Simulation summary

Q: What does PET-OMat-S+D3(BJ) (machine-learned potential) give for a carbon substitutional on arsenic in GaAs (on 1 of 16 sublattice sites)?
A: The substitution energy E<sub>sub</sub> is 2.01 eV.

Task: estimate the PBEsol result for a strontium substitutional on barium in BaPtSi<sub>3</sub> (space group I4mm) (on 1 of 5 sublattice sites).
Answer: substitution energy E<sub>sub</sub> -0.11 eV

Task: estimate the rev-vdW-DF2 result for Zr substituting for In in ScInN2 (space group R-3m) (under +1.6% of biaxial strain in the (0001) plane ({111} on the underlying cubic axes), 1 in 7) (remark: doubtful: it includes the strain energy of another functional's geometry).
Answer: substitution energy E<sub>sub</sub> -3.57 eV

Task: estimate the PBE result for Pd substituting for Cu in KY2CuS4 (space group Cmcm) (1 in 4) (remark: doubtful: it includes the strain energy of another functional's geometry).
Answer: substitution energy E<sub>sub</sub> 0.79 eV

Q: What does PBEsol give for Si substituting for P in Na4HgP2 (space group R-3m) (1 in 8)?
A: The substitution energy E<sub>sub</sub> is 1.94 eV.

Task: estimate the PBE result for a manganese substitutional on nickel in CoNiSi<sub>4</sub> (space group P4/mmm) (on 1 of 4 sublattice sites).
Answer: substitution energy E<sub>sub</sub> 0.94 eV

Task: estimate the LDA result for an indium substitutional on tin in PbSnF<sub>4</sub> (space group C222<sub>1</sub>) (on 1 of 4 sublattice sites) (remark: doubtful: it includes the strain energy of another functional's geometry).
Answer: substitution energy E<sub>sub</sub> 0.81 eV

Task: estimate the LDA result for Cu substituting for Ag in RuNi2AgAl4 (space group P4/mmm) (1 in 4).
Answer: substitution energy E<sub>sub</sub> -0.63 eV

Q: What does PET-OMat-S (machine-learned potential) give for a strontium substitutional on barium (5-fold site) in Ba<sub>5</sub>Al<sub>5</sub>Pb (space group P-6m2) (on 1 of 15 sublattice sites)?
A: The substitution energy E<sub>sub</sub> is -0.05 eV.

Q: What does SevenNet-l3i5 (machine-learned potential) give for a phosphorus substitutional on selenium in ordered PbS<sub>0.5</sub>Se<sub>0.5</sub> (space group R-3m) (on 1 of 7 sublattice sites)?
A: The substitution energy E<sub>sub</sub> is 1.29 eV.

Q: What does PET-OMat-S (machine-learned potential) give for Sb substituting for Pb in PbSiC2 (space group P-4m2) (1 in 8)?
A: The substitution energy E<sub>sub</sub> is -0.90 eV.

Q: What does SevenNet-l3i5 (machine-learned potential) give for a germanium substitutional on aluminum (site 1 of 4) in InAl<sub>2</sub>N<sub>3</sub> (space group P3m1) (on 1 of 12 sublattice sites)?
A: The substitution energy E<sub>sub</sub> is 2.42 eV.

Task: estimate the PBEsol result for a germanium substitutional on silicon in FeB-type TiSi (on 1 of 16 sublattice sites).
Answer: substitution energy E<sub>sub</sub> 0.40 eV

Task: estimate the PBE result for a lead substitutional on aluminum (site 3 of 5) in ordered W<sub>0.5</sub>Mo<sub>0.5</sub>Al<sub>5</sub> (space group P312) (on 1 of 30 sublattice sites) (remark: doubtful: it includes the strain energy of another functional's geometry).
Answer: substitution energy E<sub>sub</sub> 2.58 eV

Q: What does SevenNet-l3i5 (machine-learned potential) give for Br substituting for S in orthorhombic PdS2 (space group Pbca) (1 in 16) (remark: doubtful: it includes the strain energy of another functional's geometry)?
A: The substitution energy E<sub>sub</sub> is 0.59 eV.

Task: estimate the PET-OMat-S+D3(BJ) (machine-learned potential) result for Ga substituting for Si (site 3 of 3) in HfSiC2 (space group P3m1) (1 in 9).
Answer: substitution energy E<sub>sub</sub> 1.42 eV

Q: What does PET-OMat-S (machine-learned potential) give for an iodine substitutional on selenium in Hg<sub>3</sub>SeTe<sub>2</sub> (space group I-4m2) (on 1 of 5 sublattice sites)?
A: The substitution energy E<sub>sub</sub> is -0.38 eV.

Q: What does MACE-MPA-0 (machine-learned potential) give for a lanthanum substitutional on yttrium (site 3 of 3) in Y<sub>3</sub>ScO<sub>6</sub> (space group R3) (on 1 of 9 sublattice sites)?
A: The substitution energy E<sub>sub</sub> is 0.23 eV.

Task: estimate the PET-MAD-S 1.6 (machine-learned potential) result for a lead substitutional on aluminum (site 2 of 2) in ordered Ga<sub>0.5</sub>Al<sub>0.5</sub>N (space group P3m1) (on 1 of 8 sublattice sites).
Answer: substitution energy E<sub>sub</sub> 5.84 eV

Task: estimate the MACE-MPA-0 (machine-learned potential) result for an oxygen substitutional on nitrogen (4-fold site) in HgTiN<sub>2</sub> (space group P3m1) (on 1 of 18 sublattice sites).
Answer: substitution energy E<sub>sub</sub> -2.95 eV

Q: What does SevenNet-0 (machine-learned potential) give for Zn substituting for Ga in ScInGaN3 (space group P3m1) (1 in 4)?
A: The substitution energy E<sub>sub</sub> is 1.58 eV.

Task: estimate the SevenNet-0 (machine-learned potential) result for a silicon substitutional on gallium (site 2 of 2) in GaAl<sub>2</sub>N<sub>3</sub> (space group Cm) (on 1 of 6 sublattice sites).
Answer: substitution energy E<sub>sub</sub> -1.30 eV

Q: What does LDA give for a tin substitutional on aluminum (site 1 of 3) in Al<sub>3</sub>NPAs (space group Imm2) (on 1 of 15 sublattice sites)?
A: The substitution energy E<sub>sub</sub> is 1.87 eV.

Q: What does PBEsol give for C substituting for N (site 4 of 4) in GeSi2N4 (space group Cc) (1 in 16)?
A: The substitution energy E<sub>sub</sub> is 3.16 eV.

Task: estimate the LDA result for a zinc substitutional on bismuth in SnBiSbTe<sub>4</sub> (space group R3m) (on 1 of 4 sublattice sites) (remark: doubtful: it includes the strain energy of another functional's geometry).
Answer: substitution energy E<sub>sub</sub> 0.69 eV

Task: estimate the PBE+D3(BJ) result for H substituting for O in α-quartz SiO2 (space group P3121) (1 in 18) (remark: doubtful: it includes the strain energy of another functional's geometry).
Answer: substitution energy E<sub>sub</sub> 6.52 eV

Q: What does r2SCAN give for Pb substituting for Sb in trigonal Cs3Sb2Br9 (space group P-3m1) (1 in 4)?
A: The substitution energy E<sub>sub</sub> is -0.09 eV.

Q: What does r2SCAN give for a hafnium substitutional on tantalum (site 3 of 3) in Ti<sub>3</sub>Ta<sub>3</sub>C<sub>4</sub>Si<sub>2</sub> (space group P3m1) (on 1 of 12 sublattice sites)?
A: The substitution energy E<sub>sub</sub> is -0.43 eV.

Task: estimate the SevenNet-l3i5 (machine-learned potential) result for a carbon substitutional on nitrogen in CaGaN (space group P4/nmm) (on 1 of 8 sublattice sites).
Answer: substitution energy E<sub>sub</sub> 3.17 eV

Q: What does PBEsol give for a phosphorus substitutional on tellurium (site 2 of 3) in Pb<sub>6</sub>SeTe<sub>5</sub> (space group P-1) (on 1 of 10 sublattice sites) (remark: doubtful: it includes the strain energy of another functional's geometry)?
A: The substitution energy E<sub>sub</sub> is 1.37 eV.

Q: What does PBE give for a nickel substitutional on cobalt in ThCr2Si2-type ScCo<sub>2</sub>Si<sub>2</sub> (on 1 of 10 sublattice sites) (remark: doubtful: it includes the strain energy of another functional's geometry)?
A: The substitution energy E<sub>sub</sub> is 0.00 eV.

Task: estimate the r2SCAN result for a niobium substitutional on tungsten in WO<sub>3</sub> (space group Im-3) (on 1 of 8 sublattice sites) (remark: doubtful: it includes the strain energy of another functional's geometry).
Answer: substitution energy E<sub>sub</sub> -0.11 eV